Calculated properties

At the r²SCAN level, a Na_Ni center in Cu3Au-type Ni₃Sn (1 in every 24 substituted) shows a lattice parameter a of 3.715 Å, an average nearest-neighbor distance at the 12-coordinate dopant site of 2.699 Å and a volumetric strain based on volume per atom of 2.141 %.
According to r²SCAN, L1₁-ordered PtCu has a lattice parameter a of 2.725 Å and a lattice parameter c of 12.70 Å. Experimentally, it has a = 2.7, c = 12.9 Å (L1_1 (rhombohedral, ordered)).
At the r²SCAN level, ordered Si₀.₅Ge₀.₂₅Sn₀.₂₅ (Fmm2, orthorhombic) shows a lattice parameter a of 4.055 Å, a cell length b of 9.710 Å, a lattice parameter c of 10.33 Å, a crystallographic density D_x of 4.040 g/cm^3, a ⟨d_NN⟩ of 2.450 Å and a shortest distance between non-H atoms of 2.391 Å.
According to r²SCAN, a neutral Mn_Zn center in ZnMn₃O₇ (R3̄, rhombohedral) (44-atom supercell) (remark: not the ground state) has a mean outward displacement of first-shell atoms from the defect site of 0.025 Å and a maximum host-atom displacement Δr_max of 0.066 Å.
At the HSE03 level, a (100) thin film of Y₂Ge₃N₄O₃ (roughly 8 angstroms thick, using the ordered phase's crystallographic axes, outermost nitrogen atoms replaced by antimony) shows a calculated band gap of 0.5 eV.
According to HSE06, a (1 1 0)-oriented surface of quaternary Heusler MnRhCoSn (F4̄3m, cubic) (t_film = 6.4 Å) has a calculated band gap of 0.0 eV.
According to HSE06, a neutral V_Y center in YTa₂N₄ (Cmcm, orthorhombic) (42-atom cell, chemical potentials of the pure elements) (remark: doubtful: it includes the strain energy of another functional's geometry) has a defect formation enthalpy ΔH_f of 4.4 eV.
According to HSE06, Cl substituting for Te (next to 1 Cd and 3 Zn) in Cd3HgZn2Te6 (Pm) (1 in 12) has a calculated largest energy gap near the Fermi level of 1.028 eV and a calculated HOMO-LUMO gap of 0.000 eV.
According to r2SCAN+SOC, a (112̄0)-oriented surface of SrCuP (P6̄m2, hexagonal) (t_film = 14.1 Å) has a work function Φ of 2.9 eV.
According to MS-PBEl, the (001) surface of Ni3Si4 (C2/m) (13.5 Å film) has a work function Φ of 4.4 eV.
At the r2SCAN+rVV10 level, a (0 0 1)-oriented surface of MgFeF₄ (C2/c, monoclinic) (t_film = 7.1 Å) shows a valence band maximum below the vacuum level of 4.9 eV.
At the LDA level, a (101̄0)-oriented surface of Ti₃Ni₃GeSi₂ (P6̄2m, hexagonal) (t_film = 15.8 Å) shows a N(E) within ~0.2 eV of E_F of 0.746 states/eV per atom.
At the WC level, SrLa₂AlO (P4/mmm, tetragonal) shows a N(E) within ~0.4 eV of E_F of 0.561 states/eV per atom.
At the HSE06 level, SnSi5C6 (Pmm2) shows a calculated largest energy gap near the Fermi level of 1.702 eV and a calculated HOMO-LUMO gap of 1.702 eV.
According to r2SCAN+rVV10, a S_P center in SrScP (P4/nmm, tetragonal) (1 in every 8 substituted) has a N(E) within ~0.4 eV of E_F of 0.753 states/eV per atom.
According to BEEF-vdW, a (1 1 0)-oriented surface of full-Heusler ZrNi₂Ga (t_film = 4.3 Å) has a N(E) within ~0.2 eV of E_F of 1.031 states/eV per atom.